DFT results

[HISS + one-dimensional multiphonon theory with HSE06 coupling] monoclinic hafnium oxide, Na_Hf defect, net spin 1 μB at charge 0 and 0 μB at charge -1, in a metastable form at charge 0 (remark: the host also self-traps holes; from an extrapolated curve; near or past the s-wave limit, so it only shows fast capture; such values missed their lab check badly, and real capture can be far faster): direct MPE hole capture cross section at 300 K (initial charge -1) = 5.8e-13 cm²